Calculated properties

Bi2 Ca1 Mg1 Rb2 (space group P-4m2) was studied in LDA, where its hole effective mass (harmonic mean over directions) equals 0.680 m₀. Within PBEsol, Al7P2As3Sb2 (space group R3m) is found to have a hole effective mass (harmonic mean over directions) of 0.270 m₀. Bi2 S3 (space group P2_1/c) was studied in r2SCAN+D3(BJ), where its hole effective mass (harmonic mean over directions) equals 0.523 m₀. Within r²SCAN, chalcopyrite ZnGeP2 (space group I-42d) (-0.5% biaxial strain in the (110) plane) is found to have a hole effective mass (harmonic mean over directions) of 0.230 m₀, a strain energy per atom of 0.631 meV atom⁻¹ and a half-trace of the in-plane stress tensor (compression negative) of -0.957 GPa. In the lab, unstrained ZnGeP2 (chalcopyrite, I-42d) shows a hole mass of 0.5 m_e. Within HSE06+D3, C9H6FNO3Se (space group P-1) (remark: doubtful) is found to have a hole effective mass (harmonic mean over directions) of 3.402 m₀. Within LDA, C6H6N4O2 (space group P-1) (at a pressure of 6 GPa) (remark: doubtful) is found to have a hole effective mass (harmonic mean over directions) of 4.673 m₀. Within PBEsol, Be1 Mn1 S2 (space group I-42d) (at a pressure of 1.5 GPa) is found to have a hole effective mass (harmonic mean over directions) of 1.303 m₀, a maximum local spin moment of 3.879 μB and a median optical transition energy E_med of 4.881 eV. ordered Sr0.5Ca0.5O (space group R-3m) (+1% (0001) biaxial strain) was studied in PBEsol, where its hole effective mass (harmonic mean over directions) equals 0.886 m₀, its strain energy per atom equals 1.742 meV atom⁻¹ and its half-trace of the in-plane stress tensor (compression negative) equals 2.009 GPa. Within PBEsol, Ga2CS (space group I-42d) (on the lattice of Al2CS) is found to have a hole effective mass (harmonic mean over directions) of 0.334 m₀, a VRH shear modulus G of 68.43 GPa, a modulus of elasticity (Hill average) of 174.2 GPa, an elastic stiffness c11 of 189.4 GPa and an elastic stiffness c12 of 93.25 GPa. Co5 Sb5 V4 (space group I-4) (+2% (100) biaxial strain) was studied in WC (remark: doubtful), where its hole effective mass (harmonic mean over directions) equals 2.807 m₀. Within LDA, C3H7PO2 (space group P-1) is found to have a hole effective mass (harmonic mean over directions) of 2.663 m₀. Bi1 I6 Mg1 Na1 (space group P312) was studied in PBEsol (remark: doubtful), where its hole effective mass (harmonic mean over directions) equals 1.179 m₀.